Calculated properties

Crystal	Symmetry	Case	Theory	Remark	Result
Cu4MnSe4(001) slab	I-42m, no. 121	22.2 Å slab	optPBE-vdW	-	magnetization M 0.33 μB per atom
SrInClBr2	P2_1/m, no. 11	neutral In-on-Br antisite (InBr) (4-fold site), 30-site supercell, all Δμ = 0 relative to the elemental phases	HSE06 hybrid DFT	doubtful: the cell, or its vacuum, may be too small for this result	energy of formation 3.56 eV
YSc3Al2N6	Cm	-	MACE-MPA-0 (machine-learned potential)	-	V/N 11.1 Å^3/atom
TiAuAl	I4mm	(110) surface, 8.3 Å film	r2SCAN+rVV10	doubtful: it includes the strain energy of another functional's geometry	E_surf 1.76 J/m^2
YRhAu2	I4/mmm, no. 139	neutral Y-on-Au antisite (YAu), 36-site supercell, all Δμ = 0 relative to the elemental phases	r2SCAN+SOC	doubtful: it includes the strain energy of another functional's geometry	energy of formation -0.20 eV
Sc4C2SbTe	P-6m2	neutral Sb-on-Sc antisite (site 2 of 2), 32-atom cell, from the pure elements	r2SCAN meta-GGA	-	energy of formation 3.70 eV
Hf2ZrMo3N6(10-10) slab	P-62m, no. 189	4.4 Å slab	vdW-DF-C09	doubtful: it includes the strain energy of another functional's geometry	E_surf 2.95 J/m^2
Zr3AlN	Cmcm, no. 63	-	GGA-PBEsol	-	V/N 17.1 Å^3/atom